When Ca3Cu2O5 (space group Immm) is calculated with SevenNet-l3i5 (machine-learned potential), the incompressibility is 110 GPa.

When TiAlRu (space group Pmma) is calculated with PET-OMAD-S (machine-learned potential), the incompressibility is 143 GPa.

When Ag3InSb2 (space group Cmcm) is calculated with PET-OMAD-S (machine-learned potential), the incompressibility is 69 GPa.

When MgH12TeO9 (space group R3) is calculated with MACE-MPA-0 (machine-learned potential), the incompressibility is 28 GPa.